Simulation summary

Calculations on Cd4SiS6 [Cc] with DFT (PBEsol) yield a m$_{e}$* of 0.18 m_e.

With PBE+D3(BJ), we obtain for Ga$_{2}$TeSe [P-6m2] (-0.8% [11-20] uniaxial strain) (remark: doubtful: the gap is so narrow that the bands may be inverted) a m$_{e}$* of 0.07 m_e.

Calculations on the hafnium titanium oxide HfTi$_{3}$O$_{8}$ [Cm] (-1.2% biaxial strain parallel to (001)) with GFN1-xTB (tight binding) (remark: doubtful) yield a m$_{e}$* of 2.70 m_e.

Calculations on the magnesium hafnium oxide MgHf$_{2}$O$_{5}$ [Cmcm] with WC (remark: doubtful) yield a m$_{e}$* of 0.48 m_e.

With DFT (PBE), we obtain for the strontium yttrium gallium oxide SrYGaO$_{4}$ [I4mm] (pressurized to 8 GPa) a m$_{e}$* of 0.57 m_e.

With DFT (PBE), we obtain for ordered CdS<sub>0.25</sub>Se<sub>0.25</sub>Te<sub>0.5</sub> [R3m] (+3% equibiaxial strain in (0001)) (remark: doubtful: the gap is so narrow that the bands may be inverted) a m$_{e}$* of 0.05 m_e.

Calculations on the copper gallium aluminum oxide Cu$_{2}$GaAlO$_{4}$ [P-3m1] with r2SCAN meta-GGA yield a m$_{e}$* of 0.57 m_e.

With GFN1-xTB (tight binding), we obtain for h-BN [P6$_{3}$/mmc] ([1-100], [11-20] shear strain component = +3.6%) a m$_{e}$* of 0.72 m_e.

With DFT (PBE), we obtain for Pb3ZrTi2O9 [Pmm2] (-1% biaxial strain in the (001) plane) (remark: doubtful: it relaxed to a cell whose proportions differ from the given one's by over 8%) a m$_{e}$* of 1.33 m_e.

With DFT (PBEsol), we obtain for the lead aluminum tantalum oxide Pb$_{2}$AlTaO$_{6}$ [P4/mmm] (remark: doubtful) a m$_{e}$* of 0.41 m_e.

With r2SCAN meta-GGA, we obtain for the magnesium tin selenide Mg$_{2}$SnSe$_{3}$ [P-3m1] a m$_{e}$* of 0.28 m_e.

With DFT (PBEsol), we obtain for the lithium tantalum niobium oxide Li$_{2}$TaNbO$_{6}$ [R-3] (under biaxial strain of +2% in the (0001) plane, other dimensions fixed) a m$_{e}$* of 0.58 m_e.